Ba3CaSn2O9 [P-3m1]; DFT (r2SCAN); Ba 5p orbital occupancy per atom 5.9; barium 5p band centre (filled states only, Fermi level at zero) -10.67 eV; Sn 5s orbital occupancy per atom 0.6; tin 5s band centre (filled states only, Fermi level at zero) -6.10 eV; Sn 5p orbital occupancy per atom 0.9; tin 5p band centre (filled states only, Fermi level at zero) -3.42 eV
AgNb(PO<sub>4</sub>)<sub>2</sub> [C2/m, no. 12]; DFT (r2SCAN); Ag 4d orbital occupancy per atom 9.8; centre of gravity of the occupied Ag 4d states with respect to the top of the valence band -1.16 eV; Nb 4d orbital occupancy per atom 2.5; centre of gravity of the occupied Nb 4d states with respect to the top of the valence band -6.01 eV; P 3p orbital occupancy per atom 1.0; centre of gravity of the occupied P 3p states with respect to the top of the valence band -6.35 eV
TlAgCo<sub>2</sub>Cl<sub>6</sub> [C2/c, no. 15]; r²SCAN+U+rVV10; Tl 6s orbital occupancy per atom 2.0; centre of gravity of the occupied Tl 6s states with respect to the top of the valence band -3.36 eV; Tl 6p orbital occupancy per atom 0.8; Ag 4d orbital occupancy per atom 9.9; centre of gravity of the occupied Ag 4d states with respect to the top of the valence band -1.60 eV; Co 3d orbital occupancy per atom 7.2
SrCoN [P4<sub>2</sub>/mmc, no. 131]; DFT (r2SCAN); Co 3d orbital occupancy per atom 7.7; cobalt 3d band centre (filled states only, Fermi level at zero) -1.84 eV; N 2p orbital occupancy per atom 4.5; nitrogen 2p band centre (filled states only, Fermi level at zero) -3.55 eV
NH<sub>4</sub>Fe(SO<sub>4</sub>)<sub>2</sub> [R3, no. 146]; r²SCAN+U+rVV10; S 3p orbital occupancy per atom 1.2; centre of gravity of the occupied S 3p states with respect to the top of the valence band -6.09 eV; O 2p orbital occupancy per atom 4.9; centre of gravity of the occupied O 2p states with respect to the top of the valence band -2.88 eV
alluaudite-type Na<sub>3</sub>In<sub>2</sub>(PO<sub>4</sub>)<sub>3</sub>; DFT (r2SCAN); O 2p orbital occupancy per atom 5.0; centre of gravity of the occupied O 2p states with respect to the top of the valence band -2.46 eV
In<sub>2</sub>SiF<sub>8</sub> [C2/m, no. 12]; r²SCAN+rVV10; In 5s orbital occupancy per atom 0.9; centre of gravity of the occupied In 5s states with respect to the top of the valence band -3.71 eV; In 5p orbital occupancy per atom 0.7; centre of gravity of the occupied In 5p states with respect to the top of the valence band -4.03 eV; Si 3p orbital occupancy per atom 0.6; centre of gravity of the occupied Si 3p states with respect to the top of the valence band -6.37 eV
Cu3Al [P4/mmm]; DFT (r2SCAN); Cu 3d orbital occupancy per atom 9.7; copper 3d band centre (filled states only, Fermi level at zero) -3.53 eV; Al 3p orbital occupancy per atom 2.7; aluminum 3p band centre (filled states only, Fermi level at zero) -4.12 eV